Simulation summary

transition-state theory on optB88-vdW//r2SCAN+rVV10 predicts that the reaction MoOCl3* + H2 → MoHOCl2* + HCl on amorphous Al2O3 with 7.2 OH per nm² plus the O-MoOCl3* groups left by O-H* + MoOCl4 → O-MoOCl3* + HCl (in-plane cell area 1.11 nm², pressure of the gas 10 Pa) (remark: not checked against measurements; one patch of a glass that a learned potential made; the slab has a lower form) has a base-10 logarithm of the per-site net rate in s⁻¹ at 150 °C, assuming no competing reactions of -9.5, a base-10 logarithm of the per-site net rate in s⁻¹ at 250 °C, assuming no competing reactions of -7.2, a base-10 logarithm of the per-site net rate in s⁻¹ at 350 °C, assuming no competing reactions of -5.7 and a base-10 logarithm of the per-site net rate in s⁻¹ at 450 °C, assuming no competing reactions of -4.5. transition-state theory on optB88-vdW//r2SCAN+rVV10 predicts that the reaction Mo(PhEt)2 → Mo(PhEt)* + PhEt (Mo(PhEt)2 = bis(ethylbenzene)molybdenum) at a full inhibitor layer of butanal (bound by butanal → C4H8O*; 0.9 per nm²) on amorphous Si3N4 film surface with NH2 and NH site densities of 4.3 and 4.3 nm⁻², respectively (in-plane cell area 1.16 nm², pressure of the gas 10 Pa) (remark: not checked against measurements; crowded by its periodic images; from a constrained structure, not a true saddle; its edge-sharing tetrahedra may be unusually reactive; one patch of a glass that a learned potential made; the separated products may be too high; the slab has a lower form; with estimated vibrations) has a base-10 logarithm of the per-site net rate in s⁻¹ at 150 °C, assuming no competing reactions of -11.2, a base-10 logarithm of the per-site net rate in s⁻¹ at 250 °C, assuming no competing reactions of -7.7 and a base-10 logarithm of the per-site net rate in s⁻¹ at 350 °C, assuming no competing reactions of -6.0. transition-state theory on r2SCAN+rVV10 predicts that the reaction Mo(CO)6 → Mo(CO)5* + CO at a full inhibitor layer of butyl(dimethylamino)dimethylsilane (bound by SiMe2(nBu)(NMe2) + H* → SiC6H15* + C2H7N; 2.1 per nm²) on amorphous SiO2 surface with an OH density of 4.1 nm⁻² (in-plane cell area 1.45 nm², pressure of the gas 10 Pa) (remark: not checked against measurements; one patch of a glass that a learned potential made; the slab has a lower form; with estimated vibrations) has a base-10 logarithm of the per-site net rate in s⁻¹ at 150 °C, assuming no competing reactions of -15.7, a base-10 logarithm of the per-site net rate in s⁻¹ at 250 °C, assuming no competing reactions of -12.8 and a base-10 logarithm of the per-site net rate in s⁻¹ at 350 °C, assuming no competing reactions of -10.8. transition-state theory on rev-vdW-DF2//r2SCAN+rVV10 gives the reaction Ru(PhEt)(Et-chd) → Ru(PhEt)* + Et-chd* (Ru(PhEt)(Et-chd) = (1-ethyl-1,4-cyclohexadiene)(ethylbenzene)ruthenium) at a full inhibitor layer of ethanol (bound by EtOH → C2H5O* + ½ H2; 5.7 per nm²), less one molecule per cell, on bare ruthenium(0001) (in-plane cell area 1.57 nm², pressure of the gas 10 Pa) (remark: not checked against measurements; a by-product's leaving isn't counted; from a constrained structure, not a true saddle; the inhibitors move aside, over an unknown barrier; the product can fall back, so it assumes a further step that takes 1 s; the top may be a constrained point on the way into the layer; with estimated vibrations) a base-10 logarithm of the per-site net rate in s⁻¹ at 150 °C, assuming no competing reactions of -26.1, a base-10 logarithm of the per-site net rate in s⁻¹ at 250 °C, assuming no competing reactions of -24.0 and a base-10 logarithm of the per-site net rate in s⁻¹ at 350 °C, assuming no competing reactions of -22.5. transition-state theory on rev-vdW-DF2//r2SCAN+rVV10 predicts that the reaction Mo(MeCp)(CO)2(NO) → O* + C8H7MoNO2* (Mo(MeCp)(CO)2(NO) = dicarbonyl(methylcyclopentadienyl)(nitrosyl)molybdenum) at a full inhibitor layer of (dimethylamino)trimethylsilane (bound by SiMe3(NMe2) → SiC5H14N* + ½ H2; 2.0 per nm²), less one molecule per cell, on bare tungsten(110) (in-plane cell area 1.48 nm², pressure of the gas 10 Pa) (remark: not checked against measurements; an upper limit; with estimated vibrations) has a base-10 logarithm of the per-site net rate in s⁻¹ at 150 °C, assuming no competing reactions of 4.2, a base-10 logarithm of the per-site net rate in s⁻¹ at 250 °C, assuming no competing reactions of 4.2 and a base-10 logarithm of the per-site net rate in s⁻¹ at 350 °C, assuming no competing reactions of 4.1. transition-state theory on r2SCAN+rVV10 predicts that the reaction C3H9OSi* + H* → C3H10OSi at a full inhibitor layer of chlorotrimethylsilane (bound by SiMe3Cl + H* → SiC3H9* + HCl; 2.5 per nm²) on amorphous HfO2 surface with an OH density of 6.7 nm⁻² (1.19 nm² periodic slab model) (remark: this method missed its lab check on layers' densities and losses; one patch of a glass that a learned potential made) has a base-10 logarithm of the per-site net rate in s⁻¹ at 150 °C, assuming no competing reactions of -7.8, a base-10 logarithm of the per-site net rate in s⁻¹ at 250 °C, assuming no competing reactions of -2.8, a base-10 logarithm of the per-site net rate in s⁻¹ at 350 °C, assuming no competing reactions of 0.5 and a base-10 logarithm of the per-site net rate in s⁻¹ at 450 °C, assuming no competing reactions of 2.9. transition-state theory on r2SCAN+rVV10 predicts that the reaction [C5H7O2]* + RuO4 → [C5H7O2]O2RuO2* at a full inhibitor layer of acetylacetone (enol) (bound by Hacac → C5H7O2* + ½ H2; 3.4 per nm²) on clean TiN(100) (in-plane cell area 1.78 nm², pressure of the gas 10 Pa) (remark: not checked against measurements; each molecule is taken to wait as the bound ion; its electronic state is in doubt; the adsorbed precursor is ionized, so this holds only at about one per cell; the product can fall back, so it assumes a further step that takes 1 s; with estimated vibrations) has a base-10 logarithm of the per-site net rate in s⁻¹ at 150 °C, assuming no competing reactions of -0.8, a base-10 logarithm of the per-site net rate in s⁻¹ at 250 °C, assuming no competing reactions of 1.5 and a base-10 logarithm of the per-site net rate in s⁻¹ at 350 °C, assuming no competing reactions of 1.5. transition-state theory on r2SCAN+rVV10 predicts that the reaction C7H5O* + H2 → benzaldehyde + H* at a full inhibitor layer of benzaldehyde (bound by benzaldehyde → C7H5O* + ½ H2; 2.0 per nm²) on bare Mo(110) (1.54 nm² cell, gas at 10 Pa) (remark: this method missed its lab check on layers' densities and losses; a barrierless path may exist; the saddle covers only part of the step; the saddle may be that of another motion; the top comes before the co-reactant splits) has a base-10 logarithm of the per-site net rate in s⁻¹ at 150 °C, assuming no competing reactions of -30.3, a base-10 logarithm of the per-site net rate in s⁻¹ at 250 °C, assuming no competing reactions of -20.8, a base-10 logarithm of the per-site net rate in s⁻¹ at 350 °C, assuming no competing reactions of -15.6 and a base-10 logarithm of the per-site net rate in s⁻¹ at 450 °C, assuming no competing reactions of -12.3. transition-state theory on optB88-vdW//r2SCAN+rVV10 gives the reaction Hhfac → hfac* + H* (by O-H scission; Hhfac = hexafluoroacetylacetone (enol)) on bare copper(111) (in-plane cell area 0.88 nm², pressure of the gas 10 Pa) (remark: r2SCAN+rVV10 missed its lab check on sticking probabilities; assumes that the H is carried off) a base-10 logarithm of the per-site net rate in s⁻¹ at 150 °C, assuming no competing reactions of -1.3, a base-10 logarithm of the per-site net rate in s⁻¹ at 250 °C, assuming no competing reactions of -1.1, a base-10 logarithm of the per-site net rate in s⁻¹ at 350 °C, assuming no competing reactions of -0.9 and a base-10 logarithm of the per-site net rate in s⁻¹ at 450 °C, assuming no competing reactions of -0.8.